Simulation summary

SrBi2Mo4O16 (space group C2/c) was studied in DFT (r2SCAN), where its mean net atomic charge of Sr from Bader analysis equals 1.75 e, its mean net atomic charge of Bi from Bader analysis equals 2.13 e, its mean net atomic charge of Mo from Bader analysis equals 2.74 e and its mean net atomic charge of O from Bader analysis equals -1.06 e.

NiCu3 (space group Pmmn) was studied in DFT (r2SCAN), where its mean net atomic charge of Ni from Bader analysis equals -0.06 e and its mean net atomic charge of Cu from Bader analysis equals 0.02 e.

Within r2SCAN+U, Rb2NiRh3F12 (space group R-3m) is found to have a mean net atomic charge of Rb from Bader analysis of 0.94 e, a mean net atomic charge of Ni from Bader analysis of 1.51 e, a mean net atomic charge of Rh from Bader analysis of 1.55 e and a mean net atomic charge of F from Bader analysis of -0.67 e.

Within r2SCAN+rVV10, La6Co2Pd (space group P-31m) is found to have a mean net atomic charge of La from Bader analysis of 0.76 e, a mean net atomic charge of Co from Bader analysis of -1.51 e and a mean net atomic charge of Pd from Bader analysis of -1.56 e.

BaIr2GaGe (space group I4mm) was studied in DFT (r2SCAN), where its mean net atomic charge of Ba from Bader analysis equals 1.30 e, its mean net atomic charge of Ir from Bader analysis equals -0.84 e, its mean net atomic charge of Ga from Bader analysis equals 0.28 e and its mean net atomic charge of Ge from Bader analysis equals 0.11 e.

MgPd5S (space group P4/mmm) was studied in DFT (r2SCAN), where its mean net atomic charge of Mg from Bader analysis equals 1.62 e, its mean net atomic charge of Pd from Bader analysis equals -0.25 e and its mean net atomic charge of S from Bader analysis equals -0.38 e.

Na3LiAg4Cl8 (space group R-3m) was studied in DFT (r2SCAN), where its mean net atomic charge of Na from Bader analysis equals 0.88 e, its mean net atomic charge of Li from Bader analysis equals 0.93 e, its mean net atomic charge of Ag from Bader analysis equals 0.62 e and its mean net atomic charge of Cl from Bader analysis equals -0.75 e.

Within DFT (r2SCAN), Na2MgHfO4 (space group P2/m) is found to have a mean net atomic charge of Na from Bader analysis of 0.86 e, a mean net atomic charge of Mg from Bader analysis of 1.75 e, a mean net atomic charge of Hf from Bader analysis of 2.62 e and a mean net atomic charge of O from Bader analysis of -1.52 e.

sulfoapatite Ba10(PO4)6S was studied in DFT (r2SCAN), where its mean net atomic charge of Ba from Bader analysis equals 1.65 e, its mean net atomic charge of P from Bader analysis equals 3.85 e, its mean net atomic charge of O from Bader analysis equals -1.59 e and its mean net atomic charge of S from Bader analysis equals -1.44 e.

Within r2SCAN+rVV10, C4H3BrN2 (space group P21/c) is found to have a mean net atomic charge of C from Bader analysis of 0.56 e, a mean net atomic charge of H from Bader analysis of 0.11 e, a mean net atomic charge of N from Bader analysis of -1.28 e and a mean net atomic charge of Br from Bader analysis of -0.01 e.

BaSrSn2Sb (space group Imm2) was studied in r2SCAN+rVV10, where its mean net atomic charge of Ba from Bader analysis equals 1.28 e, its mean net atomic charge of Sr from Bader analysis equals 1.37 e, its mean net atomic charge of Sn from Bader analysis equals -0.70 e and its mean net atomic charge of Sb from Bader analysis equals -1.25 e.

Within DFT (r2SCAN), Ta2VRh (space group Ama2) is found to have a mean net atomic charge of Ta from Bader analysis of 0.58 e, a mean net atomic charge of V from Bader analysis of 0.73 e and a mean net atomic charge of Rh from Bader analysis of -1.89 e.

V12Ga3Al (space group Pmmm) was studied in DFT (r2SCAN), where its mean net atomic charge of V from Bader analysis equals 0.33 e, its mean net atomic charge of Ga from Bader analysis equals -1.20 e and its mean net atomic charge of Al from Bader analysis equals -0.39 e.

Within r2SCAN+U, Na6Ni3MnSb2O12 (space group P2) is found to have a mean net atomic charge of Na from Bader analysis of 0.87 e, a mean net atomic charge of Ni from Bader analysis of 1.28 e, a mean net atomic charge of Mn from Bader analysis of 1.49 e, a mean net atomic charge of Sb from Bader analysis of 2.96 e and a mean net atomic charge of O from Bader analysis of -1.37 e.

Within DFT (r2SCAN), Au5SnSi (space group P4/mmm) is found to have a mean net atomic charge of Au from Bader analysis of -0.35 e, a mean net atomic charge of Sn from Bader analysis of 0.76 e and a mean net atomic charge of Si from Bader analysis of 0.96 e.

NiCr2GeO6 (space group R3) was studied in r2SCAN+U, where its mean net atomic charge of Ni from Bader analysis equals 1.34 e, its mean net atomic charge of Cr from Bader analysis equals 1.88 e, its mean net atomic charge of Ge from Bader analysis equals 2.50 e and its mean net atomic charge of O from Bader analysis equals -1.27 e.

Within DFT (r2SCAN), HfRhCuZn (space group I-4m2) is found to have a mean net atomic charge of Hf from Bader analysis of 1.60 e, a mean net atomic charge of Rh from Bader analysis of -1.17 e, a mean net atomic charge of Cu from Bader analysis of -0.39 e and a mean net atomic charge of Zn from Bader analysis of -0.05 e.

Within DFT (r2SCAN), Mg2Au3Ga (space group P-3m1) is found to have a mean net atomic charge of Mg from Bader analysis of 1.64 e, a mean net atomic charge of Au from Bader analysis of -1.25 e and a mean net atomic charge of Ga from Bader analysis of 0.47 e.

Within r2SCAN+rVV10, C4H6N8S2 (space group P21/c) is found to have a mean net atomic charge of C from Bader analysis of 0.61 e, a mean net atomic charge of H from Bader analysis of 0.10 e, a mean net atomic charge of N from Bader analysis of -0.43 e and a mean net atomic charge of S from Bader analysis of 0.22 e.

Within DFT (r2SCAN), Na2PO2N (space group Cmc21) is found to have a mean net atomic charge of Na from Bader analysis of 0.87 e, a mean net atomic charge of P from Bader analysis of 3.76 e, a mean net atomic charge of O from Bader analysis of -1.62 e and a mean net atomic charge of N from Bader analysis of -2.26 e.

Within DFT (r2SCAN), Zr3NbV8 (space group R3m) is found to have a mean net atomic charge of Zr from Bader analysis of 1.03 e, a mean net atomic charge of Nb from Bader analysis of 0.15 e and a mean net atomic charge of V from Bader analysis of -0.41 e.

Within r2SCAN+rVV10, C14H13CuN2O6P (space group P-1) is found to have a mean net atomic charge of N from Bader analysis of -1.32 e, a mean net atomic charge of H from Bader analysis of 0.23 e, a mean net atomic charge of Cu from Bader analysis of 1.23 e, a mean net atomic charge of C from Bader analysis of 0.22 e, a mean net atomic charge of P from Bader analysis of 3.66 e and a mean net atomic charge of O from Bader analysis of -1.38 e.

HfPd2Zn2 (space group C2/c) was studied in DFT (r2SCAN), where its mean net atomic charge of Hf from Bader analysis equals 1.66 e, its mean net atomic charge of Pd from Bader analysis equals -0.83 e and its mean net atomic charge of Zn from Bader analysis equals 0.00 e.

CuAu2ZnGa (space group P21/m) was studied in DFT (r2SCAN), where its mean net atomic charge of Cu from Bader analysis equals 0.19 e, its mean net atomic charge of Au from Bader analysis equals -0.63 e, its mean net atomic charge of Zn from Bader analysis equals 0.51 e and its mean net atomic charge of Ga from Bader analysis equals 0.55 e.

Within DFT (r2SCAN), Ag2ZnIn2 (space group C2/c) is found to have a mean net atomic charge of Ag from Bader analysis of -0.31 e, a mean net atomic charge of Zn from Bader analysis of 0.06 e and a mean net atomic charge of In from Bader analysis of 0.28 e.

Within r2SCAN+U+rVV10, Cs2MnI2Br4 (space group I4/mmm) is found to have a mean net atomic charge of Cs from Bader analysis of 0.85 e, a mean net atomic charge of Mn from Bader analysis of 1.33 e, a mean net atomic charge of I from Bader analysis of -0.34 e and a mean net atomic charge of Br from Bader analysis of -0.59 e.

Within DFT (r2SCAN), LaAg3Ga2 (space group C2/m) is found to have a mean net atomic charge of La from Bader analysis of 1.52 e, a mean net atomic charge of Ag from Bader analysis of -0.35 e and a mean net atomic charge of Ga from Bader analysis of -0.23 e.

CdSiN2 (space group I-42d) was studied in DFT (r2SCAN), where its mean net atomic charge of Cd from Bader analysis equals 1.05 e, its mean net atomic charge of Si from Bader analysis equals 3.17 e and its mean net atomic charge of N from Bader analysis equals -2.11 e.

FeAl2 (space group Fd-3m) was studied in DFT (r2SCAN), where its mean net atomic charge of Fe from Bader analysis equals -2.76 e and its mean net atomic charge of Al from Bader analysis equals 1.38 e.

V6CoSn (space group Pm-3) was studied in DFT (r2SCAN), where its mean net atomic charge of V from Bader analysis equals 0.43 e, its mean net atomic charge of Co from Bader analysis equals -1.32 e and its mean net atomic charge of Sn from Bader analysis equals -1.28 e.

L21 Ni2MnSi was studied in DFT (r2SCAN), where its mean net atomic charge of Ni from Bader analysis equals -0.40 e, its mean net atomic charge of Mn from Bader analysis equals 0.74 e and its mean net atomic charge of Si from Bader analysis equals 0.07 e.

Ca2Pt4GaGe3 (space group P-4m2) was studied in DFT (r2SCAN), where its mean net atomic charge of Ca from Bader analysis equals 1.46 e, its mean net atomic charge of Pt from Bader analysis equals -1.11 e, its mean net atomic charge of Ga from Bader analysis equals 0.57 e and its mean net atomic charge of Ge from Bader analysis equals 0.32 e.